Computed values

Within PBEsol, the (010) TaPt2Se3Te3 surface (Cm) (slab thickness = 3.8 Å) is found to have an electron work function of 5.19 eV.

ordered Al0.25In0.75N (Pm-3m) was studied in rSCAN, where its calculated bandgap equals 1.06 eV.

Within WC, the point defect Hf_{Cu} in β-CuCNS (R3m) (substituted fraction x = 1/8) is found to have a total spin moment m_s of the cell of 3 μB and a maximum spin magnetic moment on a single atom of 1.397 μB.

The point defect V_{Ge}^× (next to 1 Ge and 3 Si) in SnGe4Si9 (R3m) (42-atom supercell, referenced to the pure elements) was studied in LDA (remark: doubtful: it includes the strain energy of another functional's geometry), where its defect formation enthalpy ΔH_f equals 2.85 eV.

Within HSE06, a neutral Mg interstitial in Sr2MgAg3Bi4 (P-4m2) (30-atom cell, from the pure elements) (remark: doubtful: it includes the strain energy of another functional's geometry) is found to have a defect formation enthalpy ΔH_f of 2.44 eV.

The point defect Bi_{Sn} in zeta-Cu10Sn3 (P63/m) (substituted fraction x = 1/6) was studied in vdW-DF-C09, where its mean density of states in a window of roughly ±0.4 eV centred on E_F equals 0.245 states/eV per atom.

Within r2SCAN, Si substituting for In (site 7 of 7) in In7NP3As3 (Imm2) (1 in 14) is found to have a substitutional energy of 1.00 eV.

Fe substituting for Pt (4-fold site) in Sr2IrPt3Al4 (C222) (1 in 9) was studied in r2SCAN, where its substitutional energy equals 2.89 eV.

the (10-10) TaCrN surface (P31m) (slab thickness = 8.7 Å) was studied in r2SCAN+rVV10 (remark: doubtful: the run may have ended in a false, metastable or unconverged electronic or spin state), where its electron work function equals 3.92 eV.

Within HSEsol, the (100) YZnSn2 surface (P4/nmm) (slab thickness = 4.3 Å) (remark: doubtful: it includes the strain energy of another functional's geometry) is found to have a surface formation energy of 1.02 J/m^2.

Within LDA, AlB2As3 (I-4m2) (remark: doubtful: it includes the strain energy of another functional's geometry) is found to have an E_f of 0.01 eV/atom.

Within HSE06, Ta2Ru5As (Pbam) (remark: doubtful: it includes the strain energy of another functional's geometry) is found to have an E_f of -0.57 eV/atom.

Within HSE06, the point defect Nb_{Ta} (site 5 of 5) in Ta5WTiC7 (R3m) (Nb doping level: 20%) is found to have a mean density of states in a window of roughly ±0.4 eV centred on E_F of 0.278 states/eV per atom.

Within HISS, the (010) ordered In0.2Ga0.4Al0.4P surface (Cm) (slab thickness = 5.9 Å) (remark: doubtful: it includes the strain energy of another functional's geometry) is found to have a surface formation energy of 1.01 J/m^2.

Pt substituting for Sn in Ti3Sn (Pm-3m) (25% Pt) was studied in r2SCAN, where its mean density of states in a window of roughly ±0.4 eV centred on E_F equals 1.253 states/eV per atom.

Within r2SCAN+D3(BJ), ordered ScTe2.5S0.5 (Cm) (remark: doubtful) is found to have a mean density of states in a window of roughly ±0.4 eV centred on E_F of 0.248 states/eV per atom.

A (110) slab of SrCO3 (strontium carbonate) (Ama2) (slab thickness = 10.7 Å) was studied in HISS, where its calculated direct gap E_g,dir equals 6.655 eV.

The point defect Ru_{Pt} in A15 Nb3Pt (Ru doping level: 25%) was studied in r2SCAN, where its lattice constant a equals 5.165 Å, its average nearest-neighbor distance at the 12-coordinate dopant site equals 2.858 Å and its ΔV_atom/V_atom equals -0.328 %.

HfPdGe (Pnma) was studied in PBEsol, where its E_f equals -0.90 eV/atom.

Within r2SCAN, the (100) Zr3Cr2N5 surface (C2/m) (slab thickness = 8.8 Å) is found to have a mean density of states in a window of roughly ±0.2 eV centred on E_F of 0.103 states/eV per atom, an electron spin polarization in an energy window around E_F of -97.06 % and a maximum spin magnetic moment on a single atom of 3.145 μB.

A neutral Rh interstitial in LaRhC2 (P41) (32-atom cell, from the pure elements) was studied in PET-MAD-S 1.6 (machine-learned potential), where its defect formation enthalpy ΔH_f equals 1.47 eV.

The point defect V_{Ge}^× (site 5 of 8) in ordered GeS0.125Se0.375Te0.5 (Pm) (32-atom supercell, referenced to the pure elements) was studied in r2SCAN+rVV10, where its defect formation enthalpy ΔH_f equals 0.49 eV.

Within optPBE-vdW, the (010) Ti4Ni2P3 surface (Amm2) (slab thickness = 21.4 Å) (remark: doubtful: it includes the strain energy of another functional's geometry) is found to have a surface formation energy of 2.17 J/m^2.

Within LDA, the (110) Ca2Ni3O8 surface (C2/m) (slab thickness = 10.0 Å) is found to have a conduction band minimum below the vacuum level of 5.23 eV.

Within rev-vdW-DF2, the (110) ordered Ba0.25Ca0.75Se surface (P4/mmm) (slab thickness = 6.1 Å) (remark: doubtful: it includes the strain energy of another functional's geometry) is found to have a surface formation energy of 0.43 J/m^2.

A sheet of SnB2O3F2 (P31m) (1L) was studied in mBEEF (remark: doubtful: it includes the strain energy of another functional's geometry), where its E_f equals -2.42 eV/atom.

Within LDA, ordered Hf0.2Ti0.8N (I4/mmm) is found to have a mean density of states in a window of roughly ±0.4 eV centred on E_F of 0.422 states/eV per atom.

The point defect Ti_{In} (site 1 of 4) in In4Ga3Sb7 (Imm2) (substituted fraction x = 1/8) was studied in PBEsol (remark: doubtful: the moment doesn't fit the electron count, so bands are partly filled on this k-mesh), where its total spin moment m_s of the cell equals 0.557 μB and its maximum spin magnetic moment on a single atom equals 0.484 μB.

the (001) NaLiTe surface (Pnma) (slab thickness = 8.3 Å) was studied in r2SCAN, where its ionization potential equals 4.14 eV.

Within PBEsol+DMFT, Te substituting for Se (site 2 of 3) in La3MnGaSe7 (P63) (1 in 28) (remark: not the ground state) is found to have a largest long-lived d-shell local moment in the paramagnetic state of 4.746 μB and a largest instantaneous d-shell moment m_inst of 4.773 μB.

The point defect In_{Mg} in B1 magnesium selenide (substituted fraction x = 1/27) was studied in PBEsol, where its calculated widest gap in the density of states around E_F equals 1.130 eV and its calculated E_LUMO − E_HOMO equals 0.000 eV. In the lab, undoped MgSe (zincblende, F-43m) shows a band gap of 4.0 eV.

Within DD-RSH-CAM, Pd substituting for Sb in Sb2Se2Te (R-3m) (1 in 14) is found to have a maximum spin magnetic moment on a single atom of 0.787 μB.